- orthorhombic CW$_2$: DFT-PBEsol formation energy -0.09 eV/atom; vs experiment: CW2 (P-3m1): formation enthalpy -26.4 kJ/mol (298 K)
- Pt2ZnGa2 (P-3m1): r²SCAN+rVV10 formation energy -0.62 eV/atom
- ZrTa2C2 (Immm): DFT-r2SCAN formation energy -0.76 eV/atom
- Sb$_2$Te$_3$ (C2/m): r²SCAN+D4 formation energy -0.09 eV/atom; vs experiment: Sb2Te3 (rhombohedral, R-3m): formation enthalpy -56.5 kJ/mol (298 K)
- Ag$_4$MgSc$_3$ (Im-3m): DFT-r2SCAN formation energy -0.23 eV/atom
- As$_6$Mn$_2$NiO$_{24}$V$_3$ (R3): r²SCAN+U formation energy -1.74 eV/atom
- MgPdTe (F-43m): r²SCAN+rVV10 formation energy -0.73 eV/atom
- TiNb3B8 (P6/mmm): DFT-r2SCAN formation energy -0.85 eV/atom